Q: What does r²SCAN give for monoclinic Ni2Pt (C2/m, monoclinic)?
A: The volume per atom is 12.3 Å3/atom.